VSnHfSe6 in P3m1, on the lattice of VSnPtSe6 | PBE | magnetic moment per atom: 0.13 μB/atom